- FeNi (space group P3m1): GGA-PBE mass density 8.389 g/cc, mean nearest-neighbor separation 2.502 Å, cell parameter a 2.512 Å, unit-cell parameter c 12.45 Å, ⟨d⟩ from the Fe site to its 12 NNs 2.529 Å [experiment: FeNi (tetrataenite, P4/mmm): density 8.28 g/cm³]
- Cu2ZnSnSe4 (space group I-42m), -1.6% biaxial strain in the (001) plane: LDA strain energy per atom 2.794 meV atom⁻¹, direction-averaged in-plane stress σ_ip (positive for tension) -1.269 GPa